DFT results

amorphous-phase InGaZnO₄, O atom (bonded to 2 In and 1 Ga; 1.56 Å from the defect) at an O vacancy (charge +2; the missing O was bonded to 1 In, 1 Ga and 1 Zn; nearest metals In at 2.2 Å, Ga at 2.4 Å, Zn at 2.7 Å, Zn at 2.8 Å and In at 3.2 Å) by HSE06 on r²SCAN geometries (remark: such values missed their lab check; a learned potential made the glass) → ¹⁷O C_Q 6.36 MHz